Calculated properties

compound	space group	functional	remark	bulk modulus [GPa]
YHfPt4Ge2	No. 187	PBEsol	-	173
ordered Cd0.4Zn0.6Te	No. 160	Stillinger-Weber (force field)	-	49
Rb3AgI2	No. 71	PET-MAD-S 1.6 (machine-learned potential)	-	9
In4AlPAs4	No. 44	HSEsol	-	68
Mg2Cd2HgTe5	R3m	PET-OMat-S (machine-learned potential)	-	35
Ta2GaC	R3m	PET-OMAD-S (machine-learned potential)	-	193
ZnIr2Te4	No. 227	PET-OMAD-S (machine-learned potential)	-	76
Sc3AlGeO8	No. 8	MACE-MPA-0+D3(BJ) (machine-learned potential)	-	130
Eu6STe5	C2/m	MACE-MPA-0 (machine-learned potential)	-	40
Li3VSe2Te2	Cmm2	MACE-MPA-0 (machine-learned potential)	-	11
Sr2Au	I4/mmm	PBEsol	-	25
Y2RhSi	Amm2	HSE06	-	85
CuNb2O6	No. 2	PBEsol	not the ground state	106
Ba4BiTe2Br	No. 139	GAM	-	22
BeAg2SnTe3Se	No. 1	MACE-MPA-0 (machine-learned potential)	-	41
Cr3MnSn2	No. 99	vdW-DF2	-	140
Na2PtI4Br2	No. 2	HSE06+D3(BJ)	-	18
Sc2InGa3N6	Pm	PBEsol	-	209
TiSi4C5	No. 82	PET-OMAD-S+D3(BJ) (machine-learned potential)	-	205
NaAg2BiBr6	No. 146	PET-OMat-S (machine-learned potential)	-	23
KNaAsH	No. 156	PET-OMat-S (machine-learned potential)	-	15
Ag4NiAu	No. 123	PBEsol	-	141
Mg2CuGaSe4	I-42m	PBEsol	-	58
Ir4As4TeSe3	No. 146	PBEsol	-	169